{"compound": "Mg2Al3", "space_group": "R-3m", "method": "r2SCAN", "dNN(Al–Al) [angstrom]": 2.82, "dNN(Mg–Mg) [angstrom]": 2.97}
{"compound": "Nb3Se4", "space_group": "C2/m", "method": "r2SCAN", "dNN(Nb–Se) [angstrom]": 2.57}
{"compound": "KTmMgBr6", "space_group": "P-31c", "method": "r2SCAN+rVV10", "dNN(Mg–Br) [angstrom]": 2.68, "dNN(Tm–Br) [angstrom]": 2.75, "dNN(K–Br) [angstrom]": 3.22}
{"compound": "CaCo2GeAs", "space_group": "I4mm", "method": "r2SCAN", "dNN(Co–As) [angstrom]": 2.32, "dNN(Co–Ge) [angstrom]": 2.32, "dNN(Ca–As) [angstrom]": 3.12}
{"compound": "Y2GeO4(CO3)", "space_group": "P-1", "method": "r2SCAN", "dNN(C–O) [angstrom]": 1.28, "dNN(Ge–O) [angstrom]": 1.73, "dNN(Y–O) [angstrom]": 2.22}
{"compound": "La2CdGeO6", "space_group": "R-3", "method": "r2SCAN", "dNN(Ge–O) [angstrom]": 1.90, "dNN(Cd–O) [angstrom]": 2.26, "dNN(La–O) [angstrom]": 2.38}
{"compound": "Ca2CuTaO6", "space_group": "P21/m", "method": "r2SCAN", "dNN(Cu–O) [angstrom]": 1.85, "dNN(Ta–O) [angstrom]": 1.95, "dNN(Ca–O) [angstrom]": 2.31}
{"compound": "Mn4ZnGeN2", "space_group": "P-6m2", "method": "r2SCAN", "dNN(Mn–N) [angstrom]": 2.05, "dNN(Mn–Ge) [angstrom]": 2.66, "dNN(Mn–Zn) [angstrom]": 2.72}
{"compound": "TaWSe4", "space_group": "Pm", "method": "r2SCAN+rVV10", "dNN(W–Se) [angstrom]": 2.54, "dNN(Ta–Se) [angstrom]": 2.57}
{"compound": "Ti2Ir2Sn", "space_group": "P4/mbm", "method": "r2SCAN", "dNN(Ti–Ir) [angstrom]": 2.65, "dNN(Ir–Sn) [angstrom]": 2.91}
{"compound": "VRh4Ir", "space_group": "Cmmm", "method": "r2SCAN", "dNN(V–Rh) [angstrom]": 2.63, "dNN(Rh–Ir) [angstrom]": 2.64}
{"compound": "ScMgTl2", "space_group": "P4/mmm", "method": "r2SCAN", "dNN(Mg–Tl) [angstrom]": 3.15, "dNN(Sc–Tl) [angstrom]": 3.15}
{"compound": "GaHfCl5", "space_group": "C2/c", "method": "r2SCAN+rVV10", "dNN(Hf–Cl) [angstrom]": 2.40, "dNN(Ga–Cl) [angstrom]": 2.78}
{"compound": "NaYb2F7", "space_group": "Cmm2", "method": "r2SCAN", "dNN(Yb–F) [angstrom]": 2.14, "dNN(Na–F) [angstrom]": 2.19}
{"compound": "Tl2AgSbCl6", "space_group": "P21/c", "method": "r2SCAN+rVV10", "dNN(Sb–Cl) [angstrom]": 2.65, "dNN(Ag–Cl) [angstrom]": 2.69, "dNN(Tl–Cl) [angstrom]": 3.20}
{"compound": "Co6GeSi", "space_group": "P4/mmm", "method": "r2SCAN", "dNN(Co–Co) [angstrom]": 2.40, "dNN(Co–Si) [angstrom]": 2.40, "dNN(Co–Ge) [angstrom]": 2.45}